{"compound": "Sb₅₂Se₂₁Te₁₄S₁₃ glass", "method": "r²SCAN+rVV10", "remark": "a learned potential made the glass", "mean Born effective charge of sulfur [e]": -2.43, "mean Born effective charge of antimony [e]": 2.15, "mean Born effective charge of selenium [e]": -2.42, "mean Born effective charge of tellurium [e]": -2.10}
{"compound": "65TiO₂-35ZrO₂ glass (mol%)", "method": "r²SCAN+rVV10", "remark": "a learned potential made the glass", "mean Born effective charge of oxygen [e]": -2.62, "mean Born effective charge of titanium [e]": 5.11, "mean Born effective charge of zirconium [e]": 5.50}
{"compound": "52SnO₂-48ZnO glass (mol%)", "method": "r²SCAN+rVV10", "remark": "a learned potential made the glass", "mean Born effective charge of oxygen [e]": -2.06, "mean Born effective charge of tin [e]": 3.99, "mean Born effective charge of zinc [e]": 2.20}
{"compound": "Hf₀.₅₁La₀.₃₇Zr₀.₁₂O₀.₇₉₇N₀.₆₇₉ glass", "method": "r²SCAN+rVV10", "remark": "a learned potential made the glass", "mean Born effective charge of hafnium [e]": 4.53, "mean Born effective charge of lanthanum [e]": 4.23, "mean Born effective charge of nitrogen [e]": -3.34, "mean Born effective charge of oxygen [e]": -2.74, "mean Born effective charge of zirconium [e]": 4.74}
{"compound": "25.6Ga₂O₃-24.8In₂O₃-49.6ZnO glass (mol%)", "method": "r²SCAN+rVV10", "remark": "a learned potential made the glass", "mean Born effective charge of gallium [e]": 2.90, "mean Born effective charge of indium [e]": 3.20, "mean Born effective charge of oxygen [e]": -2.06, "mean Born effective charge of zinc [e]": 2.12}
{"compound": "Al₀.₄₉Si₀.₃₃B₀.₁₈O₀.₈₅N₀.₅₄₃ glass", "method": "r²SCAN+rVV10", "remark": "a learned potential made the glass", "mean Born effective charge of aluminum [e]": 2.80, "mean Born effective charge of boron [e]": 2.02, "mean Born effective charge of nitrogen [e]": -2.18, "mean Born effective charge of oxygen [e]": -1.90, "mean Born effective charge of silicon [e]": 3.22}
{"compound": "amorphous Sb15Ge13Te48Se24", "method": "r²SCAN+rVV10", "remark": "a learned potential made the glass", "mean Born effective charge of germanium [e]": 2.41, "mean Born effective charge of antimony [e]": 3.07, "mean Born effective charge of selenium [e]": -1.95, "mean Born effective charge of tellurium [e]": -0.69}
{"compound": "Si₆₃H₁₉N₁₈ glass (2.310 g/cm3)", "method": "r²SCAN+rVV10", "remark": "a learned potential made the glass", "mean Born effective charge of hydrogen [e]": -0.56, "mean Born effective charge of nitrogen [e]": -3.09, "mean Born effective charge of silicon [e]": 1.06}
{"compound": "amorphous Sn46Ga35Zn19 oxide", "method": "r²SCAN+rVV10", "remark": "a learned potential made the glass", "mean Born effective charge of gallium [e]": 3.05, "mean Born effective charge of oxygen [e]": -2.05, "mean Born effective charge of tin [e]": 4.04, "mean Born effective charge of zinc [e]": 2.21}
{"compound": "amorphous Hf59Zr41 oxide", "method": "r²SCAN+rVV10", "remark": "a learned potential made the glass", "mean Born effective charge of hafnium [e]": 5.07, "mean Born effective charge of oxygen [e]": -2.54, "mean Born effective charge of zirconium [e]": 5.09}
{"compound": "77HfO₂-13TiO₂-10SiO₂ glass (mol%)", "method": "r²SCAN+rVV10", "remark": "a learned potential made the glass", "mean Born effective charge of hafnium [e]": 5.04, "mean Born effective charge of oxygen [e]": -2.43, "mean Born effective charge of silicon [e]": 3.61, "mean Born effective charge of titanium [e]": 4.63}
{"compound": "Sb₂₅Ge₁₀Se₅₅S₁₀ glass", "method": "r²SCAN+rVV10", "remark": "a learned potential made the glass", "mean Born effective charge of germanium [e]": 2.66, "mean Born effective charge of sulfur [e]": -1.90, "mean Born effective charge of antimony [e]": 3.06, "mean Born effective charge of selenium [e]": -1.52}